Computed values

compound  space group  method  result
Rh2MnIn  P4/mmm  DFT (r2SCAN)  unscreened free-electron (Drude) plasma energy 4.58 eV; lowest bare plasma energy over all polarisations 4.02 eV; lowest-energy plasmon 12.72 eV; LSPR quality factor −ε′/ε″ (λ = 633 nm) 0.07; fraction of incident sunlight absorbed by an opaque specimen 45 %; visible light transmission (VLT) through a 10 nm film 27 %
Sn<sub>3</sub>GaIr<sub>4</sub>Sr<sub>2</sub>  P-4m2, no. 115  DFT (r2SCAN)  G 37.4 GPa; elastic modulus 101 GPa; Poisson's ratio σ 0.36; crystal density 10.6 g/cm^3; bulk modulus under hydrostatic loading 117 GPa; universal anisotropy factor A<sub>U</sub> 0.10
UAg<sub>2</sub>Tl<sub>2</sub>Te<sub>4</sub>  C2/m, no. 12  r2SCAN+rVV10  E<sub>form</sub> -0.53 eV atom⁻¹
Zn<sub>2</sub>AuPd  Fm-3m, no. 225  DFT (r2SCAN)  partial DOS of Pd 4d states at E<sub>F</sub> per eV and Pd atom 0.21; partial DOS of Au 5d states at E<sub>F</sub> per eV and Au atom 0.069; partial DOS of Zn 3d states at E<sub>F</sub> per eV and Zn atom 0.007
TlAmMo2O8  P4/nnc  r2SCAN shifted to the HSE06 gap  direct-transition absorption onset at α = 1 × 10⁴ cm⁻¹ 3.29 eV; computed energy difference ΔE (absorption onset minus band gap) 0.16 eV; direct-transition absorption onset at α = 10 × 10⁴ cm⁻¹ 4.97 eV; direct absorption coefficient at 589 nm 0.00 per μm; photovoltaic efficiency limit of a 0.5 μm film from direct optical transitions 1.8 %
MnCd<sub>2</sub>Rb<sub>3</sub>Br<sub>9</sub>  P-3m1, no. 164  r2SCAN+U+rVV10  CBM effective mass 0.24 m₀
Tl<sub>2</sub>TeBr<sub>6</sub>  P4/mnc, no. 128  r2SCAN+rVV10  electron density-of-states effective mass 1.5 m₀; effective density of states in the conduction band at 300 K 4.7e+19 cm^-3; energy difference between the first and second conduction bands 0.00 eV; effective hole mass 3.3 m₀; density-of-states mass m<sub>d</sub>* for holes 7.7 m₀; effective DOS N<sub>v</sub> (T = 300 K) 5.4e+20 cm^-3
GdOAt  P4/nmm  r2SCAN+rVV10  zz component of the Gd electric-field-gradient tensor in its principal axis system 16.3 ×10²¹ V/m²; gadolinium electric field gradient (EFG) asymmetry parameter 0.00; modulus of the gadolinium nuclear quadrupole coupling e²Qq/h 502 MHz; Gd NQR frequency ν<sub>NQR</sub> (highest line) 251 MHz; zz component of the O electric-field-gradient tensor in its principal axis system 0.33 ×10²¹ V/m²; oxygen electric field gradient (EFG) asymmetry parameter 0.00